Ru3Cu2NiAl6 in Cmmm, -3.6% uniaxial strain along [010], other dimensions held; rev-vdW-DF2; density of states within about 0.4 eV of the Fermi level 0.298 states/eV per atom
Li4Fe4As3Bi in P4mm, spins ferromagnetic; DFT (PBEsol); density of states within about 0.4 eV of the Fermi level 0.672 states/eV per atom; spin polarisation near the Fermi level -28.32 %; largest spin moment on one atom 0.398 μB
TaNbO4 in Pmmm, +1% uniaxial strain along [010]; rVV10; density of states within about 0.4 eV of the Fermi level 0.411 states/eV per atom
ZrWSn2S8 in C2/m, +2.25% shear strain between [010] and [001]; r2SCAN meta-GGA; density of states within about 0.4 eV of the Fermi level 0.357 states/eV per atom; energy relative to the unstrained cell 0.663 meV/atom; shear stress 0.402 GPa
CoPd3Si8 in Cmmm, on the lattice of CoNi3Si8; WC; density of states within about 0.4 eV of the Fermi level 0.156 states/eV per atom
Fe5CdO8 in F-43m, at 6 GPa; DFT-LDA; density of states within about 0.4 eV of the Fermi level 0.736 states/eV per atom; spin polarisation near the Fermi level -27.32 %; largest spin moment on one atom 3.572 μB
Ni5Cu3In4 in P3m1, +1% uniaxial strain along [0001]; DFT (PBEsol); density of states within about 0.4 eV of the Fermi level 0.548 states/eV per atom; energy relative to the unstrained cell 0.804 meV/atom; uniaxial stress, positive in tension 1.884 GPa
ZrNbO4 in P21; TPSS (remark: doubtful); density of states within about 0.4 eV of the Fermi level 0.401 states/eV per atom